DFT results

When an ordered monolayer of the phosphonic acid C18H39O3P (R-PO(OH)2 → RPO3* + H2, R = octadecyl) on Cu(100) (clean surface) is calculated with BEEF-vdW on rev-vdW-DF2 geometries (remark: not checked against measurements; a small difference, which magnifies errors), the energy change per molecule added on taking the packing density from 3.94 to 4.51 per nm² (negative if energy is released) is 0.9 eV and the energy change per molecule added on taking the packing density from 4.51 to 5.26 per nm² (negative if energy is released) is 5.5 eV. When an inhibitor layer of benzoic acid (bound by PhCOOH + OH* → C7H5O2* + H2O) on amorphous Al2O3 surface bearing 7.2 OH groups per nm² (1.11 nm² cell) is calculated with optB88-vdW//r2SCAN+rVV10 (remark: r2SCAN+rVV10 missed its lab check on layers' densities and losses; one patch of a glass that a learned potential made; the slab has a lower form), the ΔE per molecule added, θ = 0 → 0.9 nm⁻² is -0.89 eV, the ΔE per molecule added, θ = 0.9 → 1.8 nm⁻² is -1.16 eV, the ΔE per molecule added, θ = 1.8 → 2.7 nm⁻² is -0.60 eV, the ΔE per molecule added, θ = 2.7 → 3.6 nm⁻² is -0.55 eV, the ΔE per molecule added, θ = 3.6 → 4.5 nm⁻² is -0.69 eV and the ΔE per molecule added, θ = 4.5 → 5.4 nm⁻² is 0.88 eV.